{"formula": "tetragonal CdSiAs2 (101)/cuprite Cu2O (110)", "xc": "r2SCAN+rVV10 with HSE06 band edges", "valence-band edge of CdSiAs2 above that of Cu2O [eV]": 0.353, "conduction-band edge of CdSiAs2 above that of Cu2O [eV]": -0.145}
{"formula": "cubic Mo3Ge (100)/Ruddlesden-Popper Ba2ZrS4 (001) stack", "xc": "r2SCAN+rVV10", "shortest distance across the interface [Å]": 2.56, "interface dipole potential [eV]": 1.73}
{"formula": "monolayer HfSe3 stacked on monolayer InSe", "xc": "r2SCAN+rVV10 with HSE06 band edges", "remark": "this method failed a lab check: barrier for holes", "valence-band edge of InSe above that of HfSe3 [eV]": -0.783}
{"formula": "hexagonal Nb4AlC3 (0001)/monoclinic Bi2Se3O10 (110) stack", "xc": "r2SCAN+rVV10", "shortest distance across the interface [Å]": 2.01, "interface dipole potential [eV]": -0.765}
{"formula": "cubic RhSi (100)/rhombohedral RbIO3 (11-20), lattice match 2", "xc": "r2SCAN+rVV10 with HSE06 band edges", "remark": "this method failed a lab check: a barrier's change between two metals on one substrate", "n-type Schottky barrier [eV]": 1.19, "p-type Schottky barrier [eV]": 2.40}
{"formula": "tetragonal Cu2HgGeS4 (103)/tetragonal CuGaS2 (103), lattice match 2", "xc": "r2SCAN+rVV10 with HSE06 band edges", "valence-band edge of Cu2HgGeS4 above that of CuGaS2 [eV]": 0.105, "conduction-band edge of Cu2HgGeS4 above that of CuGaS2 [eV]": -0.995}
{"formula": "perovskite GdScO3 (001)/spinel Mg2GeO4 (110) stack", "xc": "r2SCAN+rVV10", "ideal work of separation (W_sep) [J/m²]": 2.99, "shortest distance across the interface [Å]": 1.81, "interface dipole potential [eV]": -1.32}
{"formula": "trigonal NiTe2 (0001)/hexagonal AcCl3 (10-10) stack", "xc": "r2SCAN+rVV10", "shortest distance across the interface [Å]": 3.20, "interface dipole potential [eV]": -0.171}